compound  space group  system  measured  method  remark  formation enthalpy [eV per atom]
O5 Ta1 V1  #11  -  -  r2SCAN  doubtful: it includes the strain energy of another functional's geometry  -2.77
Na4MnN2S  P4/mmm  -  -  LDA  doubtful: it includes the strain energy of another functional's geometry  -0.60
matlockite-type CaFI  P4/nmm  -  -  PBEsol  -  -2.91
Hf1 Mo1 O4  #4  -  -  PBE  -  -2.57
K1 La1 O6 Zr2  #123  -  -  SevenNet-0 (machine-learned potential)  -  -3.17
HfPtVTe6  P3m1  -  -  LDA  doubtful: it includes the strain energy of another functional's geometry  -0.47
B3 Ga1 P4  #8  -  -  PET-MAD-S 1.6 (machine-learned potential)  -  -0.34
ordered Rb₀.₅K₀.₅AsF₆  #2  -  -  r2SCAN  doubtful: it includes the strain energy of another functional's geometry  -2.65
Pb1 Se1  #63  -  Pb1 Se1 (Fm-3m): formation enthalpy -102.9 kJ/mol (298 K)  LDA  -  -0.54
Cl3 K2 Na1  #164  P3m1 order with 17% unlike pairs  -  SevenNet-l3i5 (machine-learned potential)  -  -1.94
Ta2VN3  P-6  -  -  PBEsol  -  -1.26
SnSiO4  I41md  -  -  r2SCAN  -  -2.27
ordered PbS₀.₇₅Te₀.₂₅  #8  -  -  AM05  doubtful: it includes the strain energy of another functional's geometry  -0.34
rock-salt LaAs  #225  -  formation enthalpy -73 kcal/mol (NaCl structure)  r2SCAN  -  -1.85
N3 Nb1 Ta2  #174  -  -  SCAN  doubtful: it includes the strain energy of another functional's geometry  -1.33
ordered Ge₁.₅Si₀.₅C  #194  -  -  PBEsol  -  0.84
C1 Ti1  #160  -  C1 Ti1 (B1, Fm-3m): formation enthalpy -43.9 kcal/mol, or -0.952 eV/atom (298 K)  PET-OMat-S (machine-learned potential)  -  -0.01
ordered ZrVGe₀.₅Si₀.₅  #99  -  -  r2SCAN  -  -0.79
Ag2 Au1 In1  #187  -  -  r2SCAN  -  0.00
Al1 C1 Nb2  #166  -  -  r2SCAN  -  -0.52
Al1 N2 P1  #51  -  -  LDA  doubtful: it includes the strain energy of another functional's geometry  -0.39
Pb3 S3 Se2 Zn2  #8  -  -  PBE  doubtful: it includes the strain energy of another functional's geometry  -0.55
BaCdSn2  Amm2  -  -  LDA  doubtful: it includes the strain energy of another functional's geometry  -0.28
Cd1 Mn1 Se1 Te1  #8  -  -  LDA  doubtful: it includes the strain energy of another functional's geometry  -0.23